DFT results

We ran r²SCAN on Bi3W2SbO12 (No. 1) and found that its m* of holes at 7° from the normal to (100) is 2.2 mₑ, its effective mass of holes at 7° to the b-axis is 4.5 mₑ and its hole effective mass at 2 degrees from the direction perpendicular to the ab plane is 19 mₑ.
When Ba2InAlTe5 (No. 36) is calculated with r²SCAN+rVV10, the G-modulus is 16.5 GPa, the tensile modulus is 42.4 GPa, the Poisson ratio is 0.28, the theoretical density is 5.53 g/cc, the bulk modulus is 31.7 GPa and the Ranganathan–Ostoja-Starzewski anisotropy index is 0.43.
We ran r²SCAN on BaGeTeO6 (No. 188) and found that its electron band mass is 0.52 mₑ.
We ran r²SCAN on Mg3Ir2In2 (No. 166) (remark: metallic, and in good metals electrons carry most of the heat) and found that its Pugh's ratio B/G is 3.64, its longitudinal sound velocity v_L is 3.99 km/s, its shear-wave speed c_s is 1.79 km/s, its Debye sound velocity v_D is 2.02 km/s, its θ_D is 226 K and its minimum phonon thermal conductivity is 0.60 W/m-K.